Compound, Space group, Functional, Formation energy from the elements [eV per atom]
Pr2Ti3O8Cl2, Pbcn, DFT (r2SCAN), -3.35
BaMn2Sb2, I4/mmm, r2SCAN+rVV10, -0.74
Mg32V7MoO40, P4/m, r2SCAN+U, -2.81
Zr24IrO47, P1, DFT-PBEsol, -3.39
InAlP2, P-4m2, r2SCAN+rVV10, -0.53
CsHf2P3, P-3m1, r2SCAN+rVV10, -1.11
CsRh6Al4Bi2, P4/mmm, DFT (r2SCAN), -0.82
yttrium indium oxide, Pnma, DFT (r2SCAN), -2.82